formula	space group	case	theory	result
K5PtCuO2	No. 123	at the lattice parameters of K5PtAuO2	r²SCAN	G_VRH 13.39 GPa; E_VRH 34.20 GPa; c11 53.27 GPa; c12 5.86 GPa; c13 8.95 GPa; c33 81.20 GPa
Cd2Hg2Te3S	P1	-	PET-OMAD-S (machine-learned potential)	G_VRH 12.58 GPa; E_VRH 34.46 GPa; polycrystalline Poisson's ratio ν (Hill average) 0.369; polycrystalline longitudinal sound velocity 2.994 km/s; vt (polycrystal) 1.362 km/s; Debye characteristic temperature from elastic data 144.2 K
Cd2HfZrN4	P2/m	-	PET-MAD-S 1.6 (machine-learned potential)	G_VRH 84.28 GPa; E_VRH 219.7 GPa; polycrystalline Poisson's ratio ν (Hill average) 0.303; polycrystalline longitudinal sound velocity 5.742 km/s; vt (polycrystal) 3.050 km/s; Debye characteristic temperature from elastic data 435.9 K
C14H14PtO16	No. 2	-	rVV10	G_VRH 9.98 GPa; E_VRH 26.40 GPa; polycrystalline Poisson's ratio ν (Hill average) 0.322
VCrIr6	No. 123	-	SevenNet-l3i5 (machine-learned potential)	G_VRH 168.7 GPa; E_VRH 431.6 GPa; c11 585.7 GPa; c12 141.8 GPa; c13 250.0 GPa; c33 481.8 GPa
Ni3Au	No. 221	-	MACE-MPA-0 (machine-learned potential)	G_VRH 75.77 GPa; E_VRH 198.4 GPa; c11 234.2 GPa; c12 142.8 GPa; c44 106.3 GPa; polycrystalline Poisson's ratio ν (Hill average) 0.309
VMoPt4	No. 47	-	MACE-MPA-0 (machine-learned potential)	G_VRH 123.2 GPa; E_VRH 321.2 GPa; polycrystalline Poisson's ratio ν (Hill average) 0.304; polycrystalline longitudinal sound velocity 5.067 km/s; vt (polycrystal) 2.689 km/s; Debye characteristic temperature from elastic data 362.2 K
Ga6P4SbAs	No. 21	at the lattice parameters of In6P4SbAs	r²SCAN	G_VRH 32.70 GPa; E_VRH 64.14 GPa; polycrystalline Poisson's ratio ν (Hill average) -0.019; polycrystalline longitudinal sound velocity 4.165 km/s; vt (polycrystal) 2.973 km/s; Debye characteristic temperature from elastic data 317.0 K